Simulation summary

Formula; Symmetry; Method; Result; expt.
AgRhSc3; Cmcm; r2SCAN; "mean Bader charge (Sc) 1.26 e; mean Bader charge (Rh) -2.13 e; mean Bader charge (Ag) -1.48 e"; -
In2PtRhBa; P4/nmm; r2SCAN; "plasma frequency 3.75 eV; rms Fermi velocity 5.34 ×10⁵ m/s; resistivity times mean free path 19.6 ×10⁻¹⁶ Ω m²; lowest plasma frequency 2.78 eV; highest plasma frequency 4.15 eV; resistivity times mean free path along best axis 15.9 ×10⁻¹⁶ Ω m²"; -
NiPdO; P4/mmm; r2SCAN; largest spin moment within a sphere 1.24 μB; -
NbSrTeO6; P-31c; r2SCAN; "plasma frequency 1.53 eV; rms Fermi velocity 1.84 ×10⁵ m/s; resistivity times mean free path 40.4 ×10⁻¹⁶ Ω m²; lowest plasma frequency 0.34 eV; highest plasma frequency 1.86 eV; resistivity times mean free path along best axis 27.6 ×10⁻¹⁶ Ω m²"; -
TlFrCl3; Fm-3m; HSE06; "computed least direct gap 2.20 eV; computed band gap with spin-orbit coupling 1.51 eV; computed least direct gap with spin-orbit coupling 2.19 eV"; -
MoAc2LiO6; P21/c; r2SCAN+U; formation energy -3.0 eV per atom; -
Zn4As2Se; Cmcm; r2SCAN; "mean Bader charge (Zn) 0.65 e; mean Bader charge (As) -0.88 e; mean Bader charge (Se) -0.83 e"; -
marokite (Mn2CaO4); -; r2SCAN+U; "largest spin moment within a sphere 3.30 μB; best other order less best altermagnet -26 meV per magnetic atom"; ordered moment = 3.6 μB (orthorhombic, for Mn, 4.2 K)
AgIrHf4; P4/mmm; r2SCAN; bulk modulus 143 GPa; -
AuPt2Si4; R-3m; r2SCAN; "nearest neighbours (Pt–Si) 2.42 Å; nearest neighbours (Pt–Au) 2.68 Å"; -
ordered Zr0.5Ti0.5Mn2; C2/m; r2SCAN; resistivity times mean free path along worst axis 52.8 ×10⁻¹⁶ Ω m²; -
IrV6As; Pm-3; r2SCAN; "plasma frequency 2.52 eV; rms Fermi velocity 1.84 ×10⁵ m/s; resistivity times mean free path 15.5 ×10⁻¹⁶ Ω m²"; -